| Crystal | Symmetry | System | Theory | Remark | WF [eV] |
|---|---|---|---|---|---|
| Mo2 Nb1 S10 W2 | - | neutral sulfur-site vacancy (V_S) (next to 2 Mo and 1 Nb) in a sheet, 30-atom cell | DFT-r2SCAN | - | 5.7 |
| tetragonal Ga3 Mn1 Ni2 | P4/mmm | (101) face, 10.5 Å film | DFT-PBEsol | - | 4.4 |
| BiSbSeTe2 | - | neutral Sb vacancy (site 3 of 3) in a sheet, 30-atom cell | DFT-r2SCAN | doubtful: the cell, or its vacuum, may be too small for this result | 5.3 |
| cubic Cu1 Ga1 Hf1 Sc1 | F-43m | (110) face, 9.2 Å film | DFT-HSE06 | - | 4.0 |
| trigonal Cu1 O1 S1 Zn1 | P3m1 | (11-20) face, 10.0 Å film | DFT (LDA) | - | 5.9 |
| Ti2GaC | R3m | (11-20) surface, 4.6 Å film | DFT-HSE06 | - | 3.4 |
| orthorhombic Co5 V1 | Cmmm | (010) face, 10.5 Å film | DFT-PBEsol | doubtful | 4.6 |
| tetragonal In1 Pd1 Ti1 Zr1 | P4mm | (110) face, 8.5 Å film | HSEsol | - | 4.1 |
| orthorhombic Ge1 Rh2 | Pnma | (100) face, 8.1 Å film | DFT-r2SCAN | - | 4.5 |
| Zr2Pt2GaBi | I-42d | (110) surface, 6.7 Å film | DFT-PBEsol | - | 4.1 |
| In2SbSe | P4/mmm | (110) surface, 5.9 Å film | DFT-r2SCAN | doubtful | 4.8 |
| TiZrTaSe6 | R3 | sheet, 2 layers | MGGAC | - | 5.4 |
| NdTe (neodymium monotelluride) | - | film with its surfaces parallel to the (001) planes, about 10 Å thick | DFT-PBEsol | - | 2.9 |
| Sc2TeSe | P63/mmc | (11-20) surface, 9.7 Å film | SCAN+rVV10 | - | 3.3 |
| YRh2GaSi | P4/nmm | (100) surface, 6.1 Å film | BEEF-vdW | - | 4.3 |
| tetragonal Cu1 Ni1 Si2 Y1 | I-4m2 | (100) face, 7.9 Å film | DFT-PBEsol | - | 4.2 |
| CoPt3Ni3 | R3m | (11-20) surface, 6.6 Å film | DFT-PBEsol | - | 4.9 |
| Al2 Mg2 S2 Se3 | - | neutral aluminum on the magnesium site (Al_Mg) in a sheet, 36-atom cell | GAM | doubtful | 3.0 |
| hexagonal Fe1 Ni2 | P-62m | (10-10) face, 17.6 Å film | DFT-HSE06 | doubtful: the cells may be in different spin or electronic states, so their differences needn't come from the stated change | 4.5 |
| tetragonal Ag3 Ru1 Sc4 | P4/mmm | (110) face, 11.5 Å film | DFT-HSE06 | - | 3.6 |
| ScZrIn | P63/mmc | (10-10) surface, 17.3 Å film | HSEsol+SOC | - | 3.7 |
| tetragonal Co1 Cu2 Pt1 | P4mm | (110) face, 3.8 Å film | DFT-r2SCAN | - | 5.0 |
| Fe5Pt2PdNi2 | P4/mmm | (110) surface, 3.7 Å film | DFT-PBEsol | - | 4.9 |
| tetragonal Ag7 Al1 | I4/mmm | (100) face, 6.1 Å film | HSEsol | - | 4.3 |
| rhombohedral Ca4 In3 | R-3 | (11-20) face, 14.5 Å film | DFT (LDA) | - | 2.3 |
| tetragonal As1 Ba1 Sb1 Zn2 | P4/nmm | (100) face, 9.7 Å film | DFT-r2SCAN | doubtful | 3.4 |
| rhombohedral Co2 Ga4 Ru1 Y1 | R-3m | (10-10) face, 3.5 Å film | DFT-PBEsol | - | 4.1 |
| cubic Ga1 Ir1 Mg1 Ti1 | F-43m | (110) face, 10.9 Å film | GAM | - | 3.8 |
| Sc3CoIn3Ge2 | P-62m | (10-10) surface, 12.1 Å film | DFT-HSE06 | - | 3.7 |
| orthorhombic Ag5 Al1 La6 | Cmmm | (010) face, 8.0 Å film | BLYP | - | 2.1 |
| LaYAg2 | P4/mmm | (110) surface, 10.3 Å film | DFT-PBEsol | - | 3.0 |
| Au1 Cu1 In1 | - | film with its surfaces parallel to the (001) planes, about 14 Å thick (on the ordered crystal's own axes) | HISS | - | 4.3 |